Simulation summary

When orthorhombic CaGe₂O₅ is calculated with r2SCANh, of the electrons alone, at long wavelengths, the n_max − n_min is 0.090 and the index of refraction is 1.870.

We ran HSE06 on trigonal Pb₃SiO₈ (space group P3₂21) and found that its calculated Eg is 0.19 eV.

When cubic Rb₂LiTbCl₆ (space group Fm3̄m) is calculated with r²SCAN, the modulus of elasticity in shear is 13 GPa and the Young's modulus (Y) is 33 GPa.

We ran r²SCAN on tetragonal Cr₂Rh₂N (space group P4/mmm) and found that its theoretical density is 8.82 g/cm^3, its decomposition energy ΔEd (compound minus competing phases) is 253 meV per atom, its cohesive energy is 4.71 eV atom⁻¹ and its electronic density of states at the Fermi level N(EF) is 1.02 per eV per atom.